DFT results

When a Va(Se)⁰ center (site 1 of 4) in AsBi₇Se₄ in P3m1, No. 156 (simulation box of 36 atoms) is calculated with PBEsol (remark: doubtful), the N(E) within ~0.4 eV of E_F is 0.342 states/eV per atom.
When a Va(O)⁰ center (site 5 of 6) in hafnium zirconium oxide Hf₃ZrO₈ in Pmm2, No. 25 (24-atom cell, μ_i = μ_i(pure element)) is calculated with PBE, the E_f is 6.08 eV.
We ran PBE on the intermetallic LiNiCdIn(110) surface in F4̄3m, No. 216 (slab thickness = 9.0 Å) and found that its surface energy is 0.82 J/m2.
We ran revPBE on the intermetallic AuAg(010) surface in Pmmn, No. 59 (slab thickness = 8.1 Å) (remark: doubtful: it includes the strain energy of another functional's geometry) and found that its surface energy is 0.62 J/m2.